Simulation summary

DFT (LDA) run on CsLuS2 in P6_3/mmc, No. 194, (11-20) facet, 9.9 Å thick film finished: IP = 4.14 eV
PBE0@PBE run on LaNO4 in I4_1/amd, No. 141, (110) facet, 5.0 Å thick film finished: IP = 7.86 eV
DFT (r2SCAN) run on SnPtTeSSe2, neutral Se-on-Pt antisite in a sheet, 36-atom cell (remark: doubtful) finished: IP = 5.71 eV
LAK run on SnBiSbTe4, neutral Bi-on-Sb antisite in a sheet, 28-atom cell (remark: doubtful) finished: IP = 4.84 eV